First-principles data

formula, method, remark, theoretical insulator band gap [eV]
a-La0.7Ta0.3O1.8 on top of GaN, dielectric-dependent PBE0, a learned potential made the glass, 5.670